We ran optB86b-vdW on monolayer MgCl2 on monolayer H-MoTe2 in antiparallel AbA AcB stacking (stacking notation starts at the bottom, capitals mark anions, common in-plane lattice imposed on the layers) (remark: not checked against measurements; sensitive to the choice of valence shells) and found that its ΔE relative to AbA BaC stacking is 50.50 meV per unit cell and its interlayer distance between facing atomic planes is 3.913 angstrom.